Computed values

When α-phase Ga2O3 (R-3c) where Ti occupies 1.56% of the Ga sites, dopant density 6.5 × 10²⁰ cm⁻³ (periodic array of neutral dopants, undoped r2SCAN lattice, site symmetry 1, no SOC) is calculated with r2SCAN meta-GGA (remark: not checked against measurements; another form is close in energy, and other methods may prefer it; dopant states pin the Fermi level, so the carrier count is an estimate), the Ti share of the CB edge is 0.2 % and the minority-minus-majority spin splitting of the conduction band minimum (CBM) is 0.003 eV.
We ran TASK on r2SCAN geometries on InAs:Ti (F-43m, N_Ti = 5.6×10²⁰ cm⁻³, 3.12% of In sites) (neutral dopant superlattice, lattice fixed at the undoped r2SCAN+rVV10 value, -42m site, without SOC) (remark: not checked against measurements; another form is close in energy, and other methods may prefer it) and found that its Ti share of the CB edge is 0.5 % and its minority-minus-majority spin splitting of the conduction band minimum (CBM) is 0.020 eV.